Calculated properties

Calculations on the TiI4/TiN(100) adsorption system with a bare substrate (coverage 0.86 per nm², intact) with vdW-DF2 yield a shortest Ti(adsorbate)-N(surface) bond length of 2.00 angstrom.